Ca<sub>2</sub>Pd<sub>5</sub>Au<sub>4</sub> (space group Fmmm) was studied in DFT (r2SCAN), where its field gradient Vzz (Au) equals -19.3 ×10²¹ V/m² and its field gradient's asymmetry (Au) equals 0.21.
193Ir Mössbauer spectroscopy of Sc<sub>4</sub>IrPd<sub>2</sub>Zn (space group R-3m) was studied in DFT (r2SCAN), where its quadrupole splitting (Ir) equals 0.35 mm/s, its field gradient Vzz (Ir) equals 2.26 ×10²¹ V/m² and its field gradient's asymmetry (Ir) equals 0.00.
Within r²SCAN+rVV10 with HSE06 band edges, Mn replacing Sc in Rb<sub>2</sub>YScTe<sub>4</sub> (space group P2/m) (Δμ at the growth limit of lowest defect ΔH<sub>f</sub>) is found to have a formation energy with Fermi level at valence band top (charge +1) of 0.87 eV and a formation energy with Fermi level at valence band top (charge 0) of 0.94 eV.
197Au Mössbauer spectroscopy of Cu<sub>2</sub>AuF<sub>6</sub> (space group C2/c) was studied in DFT (r2SCAN), where its quadrupole splitting (Au) equals 0.25 mm/s, its field gradient Vzz (Au) equals 2.21 ×10²¹ V/m² and its field gradient's asymmetry (Au) equals 0.68.